r²SCAN run on MgLa2MnO6 in R-3, (11-20) surface, 5.5 Å film finished: electron affinity (EA) = 4.3 eV
HSEsol run on BiInSb2Se6 in Cm, freestanding sheet, 2 layers thick (remark: doubtful) finished: electron affinity (EA) = 4.6 eV
r2SCAN+rVV10 run on Ga3Al2As3Sb2 in Cm, (010) face, 4.1 Å slab finished: electron affinity (EA) = 3.6 eV
vdW-DF3-opt1 run on Pt2STe3, freestanding sheet finished: electron affinity (EA) = 4.5 eV
PBEsol run on CoPTe in Pca21, (010) surface, 17.4 Å film finished: electron affinity (EA) = 4.6 eV
HSE06 run on Rb2CdO2 in Pbcn, (001) face, 9.4 Å slab finished: electron affinity (EA) = 1.5 eV
r²SCAN run on CaRu2O6 in P-31m, (11-20) face, 10.4 Å slab finished: electron affinity (EA) = 5.1 eV
rev-vdW-DF2 run on SnWMoS6 in Cm, freestanding sheet, thickness 1 layer finished: electron affinity (EA) = 5.4 eV
r²SCAN run on Ga4N2PAs in Cm, (010) face, 7.1 Å slab finished: electron affinity (EA) = 4.2 eV
PBEsol+D3(BJ) run on orthorhombic potassium cyanide in Pmmn, (001) face, 5.3 Å slab finished: electron affinity (EA) = 1.1 eV
MS-B86bl run on GdRuO4 in P2_1/c, (001) face, 10.8 Å slab (remark: not the ground state; doubtful) finished: electron affinity (EA) = 4.3 eV
PBEsol run on SrPtO3 in R-3, (11-20) face, 11.1 Å slab finished: electron affinity (EA) = 4.0 eV
PBEsol run on CdZn2SeTe2 in I-4m2, (100) surface, 4.3 Å film finished: electron affinity (EA) = 3.5 eV
r2SCAN+D3(BJ) run on PtSSe in P-3m1, freestanding sheet, 2 layers thick (remark: doubtful) finished: electron affinity (EA) = 5.4 eV
HISS+SOC run on Na2PtS2 in Immm, (010) surface, 13.2 Å film finished: electron affinity (EA) = 3.8 eV
r2SCAN+D3(BJ)-ATM run on SbAsO3, neutral antimony vacancy (V(Sb)) in a sheet, 30-atom supercell (remark: doubtful) finished: electron affinity (EA) = 5.7 eV